| Crystal | Space group | Functional | Minimum vertical band gap from one-shot GW with spin-orbit coupling [eV] | Computed difference between the direct and fundamental band gaps (G0W0+SOC) [eV] |
|---|---|---|---|---|
| monoclinic Sr₂Ge₃O₈ | C2/m | G₀W₀@r²SCAN (with r²SCAN's spin-orbit coupling added) | 5.79 | 0.35 |
| tetragonal Na₄SnTe₄ | P4̄2₁c | G₀W₀@r²SCAN (with r²SCAN's spin-orbit coupling added) | 2.18 | 0.00 |
| bismite (Bi₂O₃) | - | G₀W₀@r²SCAN (with r²SCAN's spin-orbit coupling added) | 3.38 | 0.14 |
| Mg4GeSiO8 | F-43m | G₀W₀@r²SCAN (with r²SCAN's spin-orbit coupling added) | 7.44 | 0.00 |